First-principles data

Crystal, Space group, Functional, Result
Ca3USc2P6, C2/m, DFT (r2SCAN), mean Bader basin volume (Ca) 13.6 Å³; mean Bader basin volume (U) 18.8 Å³; mean Bader basin volume (Sc) 11.0 Å³; mean Bader basin volume (P) 30.4 Å³
YMg2Si2, P4/mmm, DFT (r2SCAN), mean Bader basin volume (Y) 17.4 Å³; mean Bader basin volume (Mg) 7.5 Å³; mean Bader basin volume (Si) 34.2 Å³
AlLaSr, Cmcm, DFT (r2SCAN), mean Bader basin volume (Sr) 44.0 Å³; mean Bader basin volume (La) 38.0 Å³; mean Bader basin volume (Al) 34.6 Å³
Au2Sr5Ge2, Cmce, DFT (r2SCAN), mean Bader basin volume (Sr) 21.6 Å³; mean Bader basin volume (Au) 45.1 Å³; mean Bader basin volume (Ge) 41.0 Å³
PaCa2Rb3Te6, C2/m, r²SCAN+rVV10, mean Bader basin volume (Rb) 30.0 Å³; mean Bader basin volume (Ca) 15.1 Å³; mean Bader basin volume (Pa) 22.3 Å³; mean Bader basin volume (Te) 51.8 Å³
Bi2SbSe3, P-3m1, r²SCAN+rVV10, mean Bader basin volume (Bi) 24.4 Å³; mean Bader basin volume (Sb) 33.0 Å³; mean Bader basin volume (Se) 31.8 Å³
NbTiCa2O6, P2_1/m, r²SCAN+U, mean Bader basin volume (Ca) 11.5 Å³; mean Bader basin volume (Ti) 8.0 Å³; mean Bader basin volume (Nb) 8.8 Å³; mean Bader basin volume (O) 13.2 Å³
Y2Pt4InGe3, P-4m2, DFT (r2SCAN), mean Bader basin volume (Y) 15.6 Å³; mean Bader basin volume (Pt) 23.4 Å³; mean Bader basin volume (In) 17.2 Å³; mean Bader basin volume (Ge) 16.0 Å³
La2Pd3Al4Sn, P-4m2, DFT (r2SCAN), mean Bader basin volume (La) 22.6 Å³; mean Bader basin volume (Pd) 29.3 Å³; mean Bader basin volume (Al) 11.1 Å³; mean Bader basin volume (Sn) 28.9 Å³
BiAu5Ca6, Cmmm, DFT (r2SCAN), mean Bader basin volume (Ca) 14.1 Å³; mean Bader basin volume (Au) 34.1 Å³; mean Bader basin volume (Bi) 41.1 Å³
CrMoV2, P4/mmm, DFT (r2SCAN), mean Bader basin volume (V) 11.2 Å³; mean Bader basin volume (Mo) 17.8 Å³; mean Bader basin volume (Cr) 14.2 Å³
Sb3O2S2, C2/m, r²SCAN+rVV10, mean Bader basin volume (Sb) 21.1 Å³; mean Bader basin volume (O) 12.7 Å³; mean Bader basin volume (S) 26.9 Å³
RhMoTiHf, F-43m, DFT (r2SCAN), mean Bader basin volume (Hf) 13.4 Å³; mean Bader basin volume (Ti) 10.1 Å³; mean Bader basin volume (Mo) 20.0 Å³; mean Bader basin volume (Rh) 21.3 Å³
Y2Ir4GaSn3, P-4m2, DFT (r2SCAN), mean Bader basin volume (Y) 16.3 Å³; mean Bader basin volume (Ir) 25.0 Å³; mean Bader basin volume (Ga) 14.6 Å³; mean Bader basin volume (Sn) 18.5 Å³
CoSc3, Pnma, DFT (r2SCAN), mean Bader basin volume (Sc) 16.4 Å³; mean Bader basin volume (Co) 32.1 Å³
Al4V2Ti, I4/mmm, DFT (r2SCAN), mean Bader basin volume (Ti) 12.5 Å³; mean Bader basin volume (V) 13.4 Å³; mean Bader basin volume (Al) 16.6 Å³
IrSc3O, Cmcm, DFT (r2SCAN), mean Bader basin volume (Sc) 11.5 Å³; mean Bader basin volume (Ir) 32.5 Å³; mean Bader basin volume (O) 12.9 Å³
Bi2InNaFr2, Ibam, r²SCAN+rVV10, mean Bader basin volume (Fr) 48.9 Å³; mean Bader basin volume (Na) 11.2 Å³; mean Bader basin volume (In) 27.5 Å³; mean Bader basin volume (Bi) 56.2 Å³
Pd6Ga2As, P-62m, DFT (r2SCAN), mean Bader basin volume (Pd) 16.3 Å³; mean Bader basin volume (Ga) 12.0 Å³; mean Bader basin volume (As) 13.5 Å³
Ga2Pd, Fm-3m, DFT (r2SCAN), mean Bader basin volume (Pd) 20.4 Å³; mean Bader basin volume (Ga) 15.7 Å³
Nb4ScTe8, P6_3/mmc, r²SCAN+rVV10, mean Bader basin volume (Sc) 11.5 Å³; mean Bader basin volume (Nb) 16.3 Å³; mean Bader basin volume (Te) 33.5 Å³
Ca2Ni3CuGe4, P-4m2, DFT (r2SCAN), mean Bader basin volume (Ca) 13.1 Å³; mean Bader basin volume (Ni) 15.4 Å³; mean Bader basin volume (Cu) 14.8 Å³; mean Bader basin volume (Ge) 19.1 Å³
FeO7S, P-1, r²SCAN+rVV10, mean Bader basin volume (Fe) 7.2 Å³; mean Bader basin volume (S) 3.6 Å³; mean Bader basin volume (O) 15.1 Å³
Cu4Zn2Ga3, C2/m, DFT (r2SCAN), mean Bader basin volume (Cu) 13.8 Å³; mean Bader basin volume (Zn) 13.4 Å³; mean Bader basin volume (Ga) 15.5 Å³